| Crystal | Symmetry | System | Theory | Remark | Result | measured |
|---|---|---|---|---|---|---|
| hexagonal Sc-In compound Sc5In | P-62m | - | r²SCAN | - | formation energy per atom -0.17 eV per atom | - |
| orthorhombic Li2AcBSe2S2 | Fmm2 | - | AK13 | - | mean electronic dielectric constant ε_∞ 5.064; polarization-averaged long-wavelength refractive index 2.250 | - |
| tetragonal Ta-Co-Ni compound TaCo2Ni | P4/mmm | - | PET-OMat-S (machine-learned potential) | - | B_0 221 GPa | - |
| rhombohedral GaAl3Sb3As | R3m | - | vdW-DF3-opt1 | doubtful: the gap is so narrow that the bands may be inverted | harmonic average of the effective mass of holes over crystal directions 0.101 mₑ | - |
| Hf2Se4BrCl3 | P1 | - | HSE06+D3(BJ) | - | atomic volume 24.5 Å³/atom | - |
| tetragonal BeHgGeSe4 | I-4 | - | PBEsol | - | formation energy per atom -0.38 eV per atom | - |
| Pd2Ni4ZnCd5 | I4/mmm | - | PBEsol | - | atomic volume 14.6 Å³/atom | - |
| TiNiPd2 | F222 | - | EAM (force field) | - | highest Gamma-point phonon wavenumber of the calculated cell 275.0 cm^-1; mixing enthalpy with respect to I4/mmm TiPd3 and I4/mmm TiNi3 31.21 meV/atom | - |
| tetragonal Mg2ZnO3 (magnesium zinc oxide) | I4/mmm | uniaxial strain ε = -2.4% along [110] | PBEsol | - | min. optical phonon freq. at Γ (imag. as negative) 149.3 cm^-1; average lattice thermal conductivity at 300 K 20.38 W/(m K); phonon thermal conductivity κ_ph in the plane normal to c at 300 K 23.46 W/(m K); isotropic average of the lattice thermal conductivity tensor at 300 K in the absence of isotopic disorder 21.07 W/(m K) | - |
| orthorhombic Nb-Mo-Ag-Al compound Nb3Mo3AgAl | Pmm2 | - | PET-OMat-S (machine-learned potential) | without LO-TO splitting | top zone-centre optical mode 320 cm^-1 | - |
| monoclinic NbSi3C4 | Cm | - | r²SCAN | - | mean distance between the niobium site and the 4 closest atoms 2.076 Å | - |
| ThO2 | Fm-3m | -2.25% uniaxial strain along [111], other dimensions held | r²SCAN | - | mean nearest-neighbour distance 2.380 Å; smallest first-neighbour distance of thorium 2.380 Å; distance from Th to its farthest first-shell neighbor 2.417 Å | - |
| cubic AuCuSb (gold copper antimonide) | F-43m | - | PBEsol | - | formation energy per atom 0.05 eV per atom | - |
| cubic CaMgGe (calcium magnesium germanide) | F-43m | - | r²SCAN | - | atomic volume 25.7 Å³/atom | - |
| GaP | P42/mnm | - | LDA | - | calculated direct band gap 1.249 eV | GaP (F-43m): smallest direct gap = 2.77 eV (E0 transition) |
| tetragonal V-Ir-Rh compound VIr2Rh | P4/mmm | - | optB88-vdW | - | C13 207.5 GPa; C33 478.1 GPa; C44 235.9 GPa; Poisson's ratio (Voigt–Reuss–Hill average) 0.234; polycrystalline longitudinal sound velocity 5.918 km s⁻¹; polycrystalline transverse sound velocity 3.489 km s⁻¹ | - |